Simulation summary

[r²SCAN] Mo4RuPt2Ni (space group Amm2): cell volume per atom = 15 Å3/atom
[PBEsol] KAg3ZrSe2S2 (space group Cmm2), +1% biaxial strain in the (001) plane: mh* (harmonic average over directions) = 0.712 m₀, strain-induced change in total energy = 0.980 meV/atom, average of the two in-plane principal stresses (tension taken as positive) = 0.666 GPa
[PET-OMat-S (machine-learned potential)] Ni4Al (space group I4/m): enthalpy of formation = -0.3 eV atom⁻¹
[vdW-DF-cx] Ta2ZnBr6 (space group C2/m) (remark: doubtful: it includes the strain energy of another functional's geometry): enthalpy of formation = -1.0 eV atom⁻¹
[evGW0@r2SCAN] Al2SSeTe (space group Cm), lattice fixed to that of Ga2SSeTe: calculated E_gap = 2.7 eV
[GW (G0W0@r2SCAN)] Cs4KCuO2Te (space group P4/mmm), lattice fixed to that of Cs4KCuO2Se: calculated lowest direct band-gap energy E_dir = 1.850 eV
[PBEsol] TaAg8 (space group I4/mmm): cell volume per atom = 17 Å3/atom
[rev-vdW-DF2] V2CrS4Se2 (space group P3m1): net magnetization = 0.2 μ_B/atom